{"compound": "CdCo2Lu3", "space_group": "P4/mmm", "method": "DFT-r2SCAN", "calculated energy band gap [eV]": 0.00}
{"compound": "Bi12GaO20", "space_group": "I23", "method": "DFT-r2SCAN", "crystallographic density D_x [g/cm^3]": 9.27, "energy above the lowest-energy combination of other phases [meV per atom]": 23, "cohesive energy per atom [eV atom⁻¹]": 3.95, "total DOS at the Fermi energy [per eV per atom]": 0.38}